Computed values

At the ωB97X-D3(BJ) level, gaseous NbF4(OiPr)⁻ (doublet, anion of: tetrafluoro(isopropoxo)niobium) shows a charge on the Nb atom from Hirshfeld population analysis (HPA) of 0.79 e, a lowest F Hirshfeld atomic charge of -0.40 e, a maximum F partial atomic charge (Hirshfeld) of -0.33 e, a q_Hirshfeld(OiPr) of -0.35 e, a net Hirshfeld spin population at the Nb site of 0.82 and a lowest Hirshfeld atomic spin density among the F atoms of 0.01.
According to ωB97X-D3(BJ), gaseous NbCl5(thf) (name: pentachloro(tetrahydrofuran)niobium) has a charge on the Nb atom from Hirshfeld population analysis (HPA) of 0.72 e, a lowest Cl Hirshfeld atomic charge of -0.21 e, a maximum Cl partial atomic charge (Hirshfeld) of -0.13 e and a Hirshfeld charge on the THF ligand of 0.22 e.